First-principles data

[DFT-PBEsol] Si(100)-(2×1), with one H on each dimer atom, band of the C-H stretch of CH bonded to two C and Ru (4 modes per cell) at the reacting site after the step Si-H* + Ru(EtCp)(dmpd) → Si-Ru(EtCp)* + Hdmpd (dmpd = 2,4-dimethylpentadienyl), 1.2 nm² cell (remark: not checked against measurements; the product may have lower forms; rough, from few k-points): infrared intensity (per cell, summed over both in-plane directions) = 4.9 km/mol